First-principles data

With r2SCAN meta-GGA, we obtain for an In atom (bonded to 6 O; 3.75 Å from the defect) at an O vacancy holding two H (charge 0; as two H on metals; the missing O was bonded to 2 In and 2 Zn; nearest metals Zn at 2.0 Å, In at 2.1 Å, Zn at 2.5 Å, In at 2.7 Å and In at 3.4 Å) in amorphous In-Zn oxide (In:Zn = 1:1) (remark: such values missed their lab check, which had only other elements; a learned potential made the glass; the structure isn't a minimum in HSE06) a QCC C_Q for In-115 of 147 MHz and an EFG tensor asymmetry of 0.88.